First-principles data

HSE06 on r²SCAN geometries predicts that a Zn atom (bonded to 4 O and 1 H; to 4 O without the defect; 1.78 Å from the defect) at an O vacancy holding one H (charge +1; as H on metal; the missing O was bonded to 1 In and 3 Zn; nearest metals Zn at 1.8 Å, Zn at 2.0 Å, In at 2.4 Å, Zn at 2.5 Å and Zn at 3.0 Å) in amorphous In-Zn oxide (In:Zn = 1:3) (remark: such values missed their lab check; a learned potential made the glass) has a ⁶⁷Zn quadrupole coupling constant (C_Q) of -10.8 MHz.

PBE0-D3(BJ)//ωB97X-D3(BJ) predicts that the pre-reactive complex of the abstraction Nb(CH3)3Cl2 + CH3 → Nb(CH3)3Cl + CH3Cl in the gas phase (S = 1/2) (remark: not checked against measurements) has an enthalpy relative to the separated reactants at 298 K of 0.7 kJ mol⁻¹.

RPBE//rev-vdW-DF2 gives (CH3)2NNH2 adsorbed on Mo(110) precovered with 1.1 PhMe per nm² (1.75 nm² cell) (remark: the same calculation in rev-vdW-DF2 missed its lab check on clean surfaces; the clean surface's cell may differ in width) a change in adsorption energy relative to the clean surface (positive = weaker binding) of 0.24 eV.

r²SCAN+rVV10 gives the reaction Ga* + 3 F* + iPrOH(g) → Ga vacancy + GaF2(OiPr)(g) + HF(g) at a top Ga atom (originally bonded to 5 F) on GaF3(01-12) surface at its five-coordinated site (2.01 nm² surface cell) (remark: this method missed its lab check on which materials etch) a ΔE_rxn per atom removed (overall reaction) of 4.87 eV.

HISS gives Zn on Ti's site in rutile TiO2 (P42/mnm) (net spin 0 μB at charge 0 and 1 μB at charge -1, in a metastable form at charge -1) (remark: one charge is never the lowest (negative U); the carrier changes its orbital on the way; depends on the cell's size; such barriers missed their lab check, and real ones can be far lower) a ΔEb for e⁻ capture (Marcus), initial charge state 0 of 0.01 eV.

DFT (r2SCAN) predicts that fluorine impurity at the CSL Σ5 (310)[001] symmetric tilt boundary in fcc aluminum (1 solute atom per 1.01 nm²) (remark: this method missed its lab check) has a segregation energy from its most stable form, off the lattice sites beside an empty Al site, in bulk Al (negative if bound) (most stable site) of -0.71 eV.

ωB97X-D3(BJ) predicts that the protonolysis reaction TiI4 + CH3C(O)OH → Ti(CH3C(O)O)I3 + HI in the gas phase has an entropy of activation at 298 K and 1 bar (singlet pathway, from separated reactants) of -158.5 J/(mol K) and a ΔE_ZPE (singlet TS minus separated reactants) of -12.0 kJ mol⁻¹.

harmonic transition-state theory on optB88-vdW//rev-vdW-DF2 predicts that Al(CH3CH(CH2)CH3)Cl(ad) dissociation to AlCl(ad) + CH3CH(CH2)CH3(ad) over NiAl(100) with Al termination (remark: the same calculation in rev-vdW-DF2 missed its lab check on barriers; the saddle has no imaginary mode on a rigid slab; the barrier may be too low, as DFT didn't follow the whole path) has a log10 of the rate constant of the forward reaction in s⁻¹ at 200 °C of 9.1, a log10 of the rate constant of the forward reaction in s⁻¹ at 300 °C of 9.7, a log10 of the rate constant of the forward reaction in s⁻¹ at 400 °C of 10.1 and a lg(k_rev/s⁻¹) at 300 °C, site-normalised, unit coverages of 4.7.

LAK on r²SCAN geometries gives a Zn atom (bonded to 4 O; 3.90 Å from the defect) at an O vacancy (charge 0; the missing O was bonded to 2 In and 1 Zn; nearest metals In at 1.6 Å, Zn at 1.6 Å, In at 2.1 Å, Zn at 2.9 Å and Zn at 3.2 Å) in a-InZnO (In:Zn = 1:2) (remark: such values missed their lab check; a learned potential made the glass) a ⁶⁷Zn quadrupole coupling constant (C_Q) of -15.5 MHz.

optB88-vdW//rev-vdW-DF2 predicts that the SiH3SiH2SiH2–H bond-breaking step Si3H8* → SiH3SiH2SiH2* + H* on Si-terminated t-MoSi2(112) with 1.8 C6H6 nm⁻² preadsorbed (surface cell area 1.65 nm²) (remark: the same calculation in rev-vdW-DF2 missed its lab check on clean surfaces' barriers; an adsorbed state may be short-lived) has an ETS − E(separately adsorbed products) of 1.49 eV.

DFT (PBEsol) gives tantalum atoms randomly occupying aluminum lattice sites in CuAl2 (copper dialuminide) (I4/mcm, no. 140) (2.9 defects per 100 lattice sites, i.e. 4% of the Al sublattice) a typical Ta–Ta NN distance of 5.10 Å, a typical dNN(Ta→Cu) of 2.67 Å, a typical dNN(Ta→Al) of 2.68 Å, a typical Cu–Cu NN distance of 2.40 Å, a typical dNN(Cu→Al) of 2.52 Å and a typical Al–Al NN distance of 2.70 Å.

PBEsol with a finer k-mesh on r²SCAN+rVV10 geometries gives a CoAl(001)/KNbO3(001)/CoAl(001) capacitor (P4mm film, Co-terminated electrodes) under short-circuit boundary conditions (N = 16 cation planes, terminations NbO2 (bottom) and KO (top), CoAl electrodes, CsCl structure, in-plane lattice set by the film, sharp interfaces, single domain, P toward the top interface) (remark: the same calculation in HSE06 missed its lab check; carriers spilled into the film in r2SCAN+rVV10, so barriers and fields reflect a pinned band edge, not the interface) an electron SBH at the interface on the tail side of the polarization vector of 0.28 eV, an n-type SBH (polarization into the interface) of -0.14 eV, a hole Schottky barrier height with polarization pointing away from the interface of 1.27 eV and a hole Schottky barrier height with polarization pointing toward the interface of 1.68 eV.

DFT (r2SCAN) predicts that Sn on N's site in NbN (P-6m2) has a QTAIM atomic charge q(Sn) of -0.52 e, a local magnetic moment on Sn of 0 μ_B, a V_rel of 20.8 Å^3, a closest Sn-Nb contact of 2.45 Å and a closest Sn-N contact of 2.96 Å.

LAK on r²SCAN geometries gives an In atom (bonded to 6 O; 3.71 Å from the defect) at interstitial H (charge -1; as H on metal; nearest metals Ga at 1.6 Å, Ga at 1.9 Å, Ga at 2.6 Å, Ga at 2.9 Å and Ga at 3.0 Å) in a-InGaO (In:Ga = 1:5) (remark: such values missed their lab check, which had only other elements; a learned potential made the glass; usually not the lowest form at this charge; the sign means little, as η is near 1) a ¹¹⁵In quadrupole coupling C_Q (eQV_zz/h) of -266 MHz.

HISS gives a substitutional Y dopant in C (carbon) (Fd-3m, no. 227) (N↑ − N↓ equivalent to 1 μB at q = 0 and 0 μB at q = -1) (remark: such values missed their lab check) a vertical optical emission energy, conduction band to defect, charge 0 before capture of 2.89 eV, a vertical defect-to-conduction-band transition energy, initial charge -1 of 3.69 eV, a classical (Franck-Condon) emission energy for radiative hole capture at charge -1 of 2.33 eV and an E_opt (vertical), hole photoionization to the valence band from charge 0 of 3.13 eV.

PBEsol on r²SCAN geometries predicts that a Hf atom occupying a Rh lattice site in RhSi (rhodium silicide) (Pnma, no. 62) (rich limits from the elemental reference phases or the onset of spontaneous vacancy formation, neglecting secondary compound phases) (remark: not checked against measurements; may not be converged with the cell's size) has a solution energy of Hf under Rh-rich conditions, relative to bulk Hf of 1.61 eV and a solution energy of Hf under Si-rich conditions, relative to bulk Hf of -0.16 eV.

PBEsol ΔSCF on r²SCAN geometries predicts that P on Si's site next to a vacancy of Si in HfSiO4 (I41/amd) (charge -3, atom: Si with 6 O at 1.79 to 1.81 Å, part of the defect) (remark: such values missed their lab check; the frozen core may make Si's shifts 10 to 20% too large) has a change in silicon 2p binding energy from its perfect-crystal value of -0.86 eV.

PBEsol on HSE06 geometries gives a Sn atom occupying an In lattice site adjacent to the O self-interstitial in bixbyite indium(III) oxide (Ia-3, no. 206) (charge 0, spin 1/2, on the In site with 6 O at a mean 2.19 Å, about C1 symmetry, nucleus: In with 6 O at 2.12 to 2.28 Å, 2.53 Å from the atom with the most spin) (remark: this charge is never the stable one) a ¹¹⁵In nuclear quadrupole coupling constant of 154 MHz and an atomic spin population (Voronoi partitioning) of 0.005 electrons.

r²SCAN on HSE06 geometries predicts that a B atom occupying a Ga lattice site adjacent to a Li atom occupying a Ga lattice site in wurtzite gallium nitride (charge -1, spin 1/2, about C1 symmetry, nucleus: N with 1 B at 1.65 Å and 3 Ga at 2.00 to 2.01 Å, 2.51 Å from the atom with the most spin) has a ¹⁴N quadrupole coupling constant e²qQ/h of 0.89 MHz and an atomic spin population (Voronoi partitioning) of 0.083 electrons.

rev-vdW-DF2//r²SCAN+rVV10 gives the etch step (*N)2(*NH)SiH + HF(g) + H2O(g) → (*N)2SiHF···*NH2 + H2O(g) (HF adding across the Si-N back bond (to *NH), with H2O as the proton's relay) on β-Si3N4 (0001) slab, Si-H coverage 6.0 nm⁻² and NH coverage 6.0 nm⁻² (1.50 nm² surface cell) (remark: not checked against measurements) an energy change on co-adsorbing the two unreacted molecules (negative means bound) of -0.93 eV, a net energy change from isolated reactants to isolated products of 0.04 eV, a reaction energy before product desorption (relative to isolated reactants) of -0.30 eV and an E_des of the gaseous product of 0.34 eV.

G0W0@ωB97X-D3(BJ)//ωB97X-D3(BJ) predicts that gaseous Ir(EtCp)(cod) (name: (1,5-cyclooctadiene)(ethylcyclopentadienyl)iridium) (remark: not checked against measurements) has an IE of occupied level 1, numbered from the top with degenerate levels merged of 7.1 eV, an IE of occupied level 2, numbered from the top with degenerate levels merged of 7.5 eV, an IE of occupied level 3, numbered from the top with degenerate levels merged of 7.8 eV, an IE of occupied level 4, numbered from the top with degenerate levels merged of 8.6 eV, an IE of occupied level 5, numbered from the top with degenerate levels merged of 8.6 eV and an IE of occupied level 6, numbered from the top with degenerate levels merged of 9.5 eV.

transition-state theory with Eckart tunneling on r²SCAN-D4//ωB97X-D3(BJ) gives the gas-phase silylation MoO2Br2 + Si2Cl6 → MoO2(SiCl3)Br + SiBrCl3 (remark: not checked against measurements) a log10 k_HPL at 100 °C (k in cm³/molecule/s) of -48.9, a log10 k_HPL at 200 °C (k in cm³/molecule/s) of -42.0, a log10 k_HPL at 300 °C (k in cm³/molecule/s) of -37.4 and a log10 k_HPL at 400 °C (k in cm³/molecule/s) of -34.2.

rev-vdW-DF2 predicts that the band of the symmetric Ge-O stretch of OH bonded to Ge (one mode per cell) at the reacting site before the step Ge-O-H* + HfCl4 → Ge-O-HfCl3* + HCl (earlier: GeCl4 binds at O-H and loses Cl as HCl, then H2O replaces the grafted group's Cl with OH, releasing HCl (three times)) on α-cristobalite SiO2(101) with 4.9 single silanols per nm² (1.6 nm² cell) (remark: such values missed their lab check in r2SCAN+rVV10; less sure, as it couples to atoms that were held) has a harmonic wavenumber of 666 cm⁻¹.

ωB97M-V/C-PCM//B3LYP-D4 gives the aqueous cleavage of the In-O bond of In(OH)2(H2O)-OZn(OH)(H2O)2 (a cluster model of an oxide of In, Ga, Zn or Sn, such as IGZO or ITO) by H2O2 (keeping its O-O bond) (plus 3 explicit H2O, etchant conc. 1 M, route beginning with attachment of the incoming group to the metal) (remark: this method missed its lab check; in ωB97M-V/SMD it lies below a neighboring minimum, so is no barrier from that side; includes the metal's uptake of water; the metal may hold too few waters; forms with a further bridge, which can be much lower, were left out) a free energy of the hydrogen-transfer transition state TS2 with respect to the isolated reactants at 25 °C of -26.6 kJ mol⁻¹.